## tetragonal Al₈Fe₄Th(211) surface (I4/mmm)
DFT (r2SCAN) results
surface energy γ: 1.84 J/m2

## Ba2CdS3 (Pnma)
DFT (r2SCAN) results
shear modulus G: 25 GPa
Young's modulus: 62 GPa

## triclinic Cu₅O₁₀As₂ (P1̄)
Boltzmann equation in r2SCAN+U results
proportion of κ_lat due to intermode phonon tunnelling at 300 K (Boltzmann transport, r²SCAN+U): 17.00 %
mean phonon Γ/ω at 300 K (r2SCAN+U BTE): 3.90 %

## rhombohedral AlSe (aluminium monoselenide) (R3m)
HSE06+D3 results
remark: relaxed again to a c axis 13% shorter than its try's
HSE06 maximum zone-center phonon frequency without the non-analytical term correction: 478 1/cm
HSE06-calculated scattering efficiency S of the strongest Raman band in the 150–450 cm⁻¹ region: 85.3 10⁻⁹ per cm and steradian
integrated intensity of the strongest Raman peak between 150 and 450 cm⁻¹ relative to the whole spectrum (HSE06): 3 %
HSE06 Raman efficiency summed over all non-longitudinal modes between 150 and 450 cm⁻¹: 113.0 10⁻⁹ per cm and steradian
dominant Raman peak position (HSE06, 150–450 cm⁻¹ window): 312 1/cm

## hexagonal InCuLu (P6̄2m)
r2SCAN+rVV10 results
density: 9.97 g/cm^3
E_compound − E_competing phases: -39 meV/atom
cohesive energy (E_coh): 4.24 eV per atom
total density of states (TDOS) at E_F: 0.32 per eV per atom

## Ru2FeSi (Fm-3m)
G0W0 from PBEsol results
inelastic lifetime τ of 2 eV electrons from PBEsol-based G0W0: 4.0 fs
electron IMFP at 2 eV from PBEsol-based G0W0: 2.4 nm
electron IMFP at 5 eV from PBEsol-based G0W0: 1.2 nm
G0W0/PBEsol hot-hole lifetime at 2 eV: 4.8 fs
hole inelastic mean free path at 2 eV (G0W0 on top of PBEsol): 1.2 nm
PBEsol-based G₀W₀ electron inelastic mean free path ratio (majority over minority spin) at 2 eV: 2.6

## chalcopyrite copper thiogallate
an independent-particle absorption spectrum (r2SCAN, shifted to HSE06's gap) results
independent-particle birefringence Δn in the long-wavelength limit: 0.016
difference in optical absorption threshold between polarizations: 0.13 eV
n(0) (IPA): 2.58
independent-particle electronic dielectric constant: 6.63
calculated energy of the absorption threshold above the fundamental gap: 0.12 eV
expt.: size of the birefringence 0.0057 (ne < no), refractive index 2.67 (chalcopyrite), electronic permittivity 6.15 (298 K)

## tetragonal silicon(IV) sulfide (I4̄2d)
B3LYP results
static dielectric constant: 6.6